a-Si3N4 with 4.3 NH2/nm² and 4.3 NH/nm², reaction N-H* + MoO2(acac)2 → N-MoO2(acac)* + Hacac (MoO2(acac)2 = bis(acetylacetonato)dioxomolybdenum) at a full inhibitor layer of acetic acid (bound by AcOH + NH2* → C2H3O2* + NH3; 4.3 per nm²), 10 Pa gas pressure, 1.16 nm² cell / transition-state theory on rev-vdW-DF2//r2SCAN+rVV10 (remark: not checked against measurements; an unconfirmed saddle; its edge-sharing tetrahedra may be unusually reactive; one patch of a glass that a learned potential made; the slab has a lower form; with estimated vibrations) / Arrhenius activation energy at 250 °C, relative to the adsorbed state 1.94 eV / log10 of the rate constant from the adsorbed state in s⁻¹ at 250 °C -8.4 / log10 of the reverse rate constant in s⁻¹ at 250 °C 3.1 / log10 of the probability of reaction per gas-surface collision at 250 °C -19.6
bare Cu(111), reaction imidazole → C3H3N2* + H* (by C-H scission), 0.88 nm² cell, gas at 10 Pa / transition-state theory on rev-vdW-DF2//r2SCAN+rVV10 (remark: this method missed its lab check on sticking probabilities) / Arrhenius activation energy at 250 °C, relative to the adsorbed state 1.01 eV / log10 of the rate constant from the adsorbed state in s⁻¹ at 250 °C 2.7 / log10 of the reverse rate constant in s⁻¹ at 250 °C 4.4 / log10 of the probability of reaction per gas-surface collision at 250 °C -7.0
α-cristobalite SiO2(101) with 4.9 NH2 per nm², reaction N-H* + MoCl5 → N-MoCl4* + HCl, 1.63 nm² cell, gas at 10 Pa / transition-state theory on r2SCAN+rVV10 (remark: this method missed its lab check on sticking probabilities; the slab has a lower form; the surface is metastable, as it has a lower form) / Arrhenius activation energy at 250 °C, relative to the adsorbed state 0.45 eV / base-10 logarithm of the Arrhenius A factor for reaction from the adsorbed precursor state in s⁻¹ at 250 °C 12.3 / log10 of the rate constant from the adsorbed state in s⁻¹ at 250 °C 8.0 / log10 of the probability of reaction per gas-surface collision at 250 °C 0.0
clean Ru(0001), reaction MoCl5 → MoCl4* + Cl* at a full inhibitor layer of trimethoxy(propyl)silane (bound by Si(nPr)(OMe)3 → SiC6H15O3* + ½ H2; 1.9 per nm²), less one molecule per cell,, 10 Pa gas pressure, 1.57 nm² cell / transition-state theory on optB88-vdW//r2SCAN+rVV10 (remark: not checked against measurements; with estimated vibrations) / Arrhenius activation energy at 400 °C, relative to the adsorbed state 0.18 eV / log10 of the rate constant from the adsorbed state in s⁻¹ at 400 °C 11.8 / base-10 logarithm of the per-site forward rate in s⁻¹ at 400 °C, assuming no reverse reaction 4.1
clean W(110), reaction HfCl4 → HfCl3* + Cl* at a full inhibitor layer of thiophene (bound by thiophene → C4H4S*; 2.7 per nm²), 10 Pa gas pressure, 1.48 nm² cell / transition-state theory on rev-vdW-DF2//r2SCAN+rVV10 (remark: not checked against measurements; from a constrained structure, not a true saddle; with estimated vibrations) / Arrhenius activation energy at 250 °C, relative to the adsorbed state 0.32 eV / log10 of the rate constant from the adsorbed state in s⁻¹ at 250 °C 10.0 / log10 of the reverse rate constant in s⁻¹ at 250 °C 11.6 / base-10 logarithm of the per-site forward rate in s⁻¹ at 250 °C, assuming no reverse reaction 1.5
clean C54-TiSi2(001), reaction Hf(OiPr)4 → C12H27HfO4* + H* (by C-H scission; Hf(OiPr)4 = tetraisopropoxohafnium), 10 Pa gas pressure, 1.57 nm² cell / transition-state theory on optB88-vdW//r2SCAN+rVV10 (remark: r2SCAN+rVV10 missed its lab check on sticking probabilities; includes a rearrangement of the surface; the slab has a lower form; with estimated vibrations) / Arrhenius activation energy at 250 °C, relative to the adsorbed state 0.96 eV / log10 of the rate constant from the adsorbed state in s⁻¹ at 250 °C 2.8
OH-terminated amorphous HfO2 (6.7 OH nm⁻²), reaction O-H* + HfCl4 → O-HfCl3* + HCl at a full inhibitor layer of pyrrole (bound by pyrrole + OH* → C4H4N* + H2O; 3.3 per nm²), less one molecule per cell,, 10 Pa gas pressure, 1.19 nm² cell / transition-state theory on rev-vdW-DF2//r2SCAN+rVV10 (remark: not checked against measurements; one patch of a glass that a learned potential made; with estimated vibrations) / Arrhenius activation energy at 250 °C, relative to the adsorbed state 1.31 eV / log10 of the rate constant from the adsorbed state in s⁻¹ at 250 °C 0.5 / log10 of the reverse rate constant in s⁻¹ at 250 °C 10.3 / log10 of the probability of reaction per gas-surface collision at 250 °C -0.1
amorphous Al2O3 with 7.2 OH per nm², reaction Mo(C6H6)2 → Mo(C6H6)* + C6H6 at a full inhibitor layer of acetic acid (bound by AcOH + OH* → C2H3O2* + H2O; 5.4 per nm²), less one molecule per cell,, 1.11 nm² cell, gas at 10 Pa / transition-state theory on r2SCAN+rVV10 (remark: not checked against measurements; a lower path may exist; an unconfirmed saddle; one patch of a glass that a learned potential made; the reference layer relaxed to a lower form; the slab has a lower form; with estimated vibrations) / Arrhenius activation energy at 250 °C, relative to the adsorbed state 1.70 eV / base-10 logarithm of the Arrhenius A factor for reaction from the adsorbed precursor state in s⁻¹ at 250 °C 11.7 / log10 of the rate constant from the adsorbed state in s⁻¹ at 250 °C -4.7
silicon (100) surface, 2×1 dimer reconstruction, with one hydrogen atom on each dimer atom, reaction Si-H* + MoOF4 → Si-F* + MoHOF3, 10 Pa gas pressure, 1.18 nm² cell / transition-state theory on rev-vdW-DF2//r2SCAN+rVV10 (remark: this method missed its lab check on sticking probabilities; an electron probably moves on adsorption) / Arrhenius activation energy at 250 °C, relative to the adsorbed state 0.80 eV / log10 of the rate constant from the adsorbed state in s⁻¹ at 250 °C 4.9
clean Mo(110), reaction SiH3(NiPr2) → SiH2(NiPr2)* + H* (SiH3(NiPr2) = (diisopropylamino)silane) at a full inhibitor layer of butanethiol (bound by BuSH → C4H9S* + ½ H2; 5.9 per nm²), 10 Pa gas pressure, 1.54 nm² cell / transition-state theory on optB88-vdW//r2SCAN+rVV10 (remark: not checked against measurements; from a constrained structure, not a true saddle; the inhibitors move aside, over an unknown barrier; the top may be a constrained point on the way into the layer; with estimated vibrations) / Arrhenius activation energy at 250 °C, relative to the adsorbed state 3.68 eV / log10 of the rate constant from the adsorbed state in s⁻¹ at 250 °C -23.3 / log10 of the probability of reaction per gas-surface collision at 250 °C -36.7
OH-terminated amorphous Ta2O5 (4.7 OH nm⁻²), reaction O-H* + HfCl4 → O-HfCl3* + HCl at a full inhibitor layer of (dimethylamino)trimethylsilane (bound by SiMe3(NMe2) + H* → SiC3H9* + C2H7N; 3.9 per nm²), less one molecule per cell,, 10 Pa gas pressure, 1.27 nm² cell / transition-state theory on rev-vdW-DF2//r2SCAN+rVV10 (remark: not checked against measurements; one patch of a glass that a learned potential made; the slab has a lower form; with estimated vibrations) / Arrhenius activation energy at 250 °C, relative to the adsorbed state 0.92 eV / log10 of the rate constant from the adsorbed state in s⁻¹ at 250 °C 4.3 / log10 of the reverse rate constant in s⁻¹ at 250 °C 11.9 / log10 of the probability of reaction per gas-surface collision at 250 °C -7.7
hydroxylated monoclinic ZrO2(-111), with 4.5 bridging OH per nm², reaction O-H* + Ru(EtCp)2 → O-Ru(EtCp)* + EtCpH (Ru(EtCp)2 = bis(ethylcyclopentadienyl)ruthenium) at a full inhibitor layer of butanal (bound by butanal + H* → C4H9O*; 3.0 per nm²), less one molecule per cell,, 1.33 nm² cell, gas at 10 Pa / transition-state theory on ωB97M-V//r2SCAN+rVV10 (remark: not checked against measurements; an unconfirmed saddle; with estimated vibrations) / Arrhenius activation energy at 250 °C, relative to the adsorbed state 2.74 eV / log10 of the rate constant from the adsorbed state in s⁻¹ at 250 °C -13.9 / log10 of the probability of reaction per gas-surface collision at 250 °C -20.6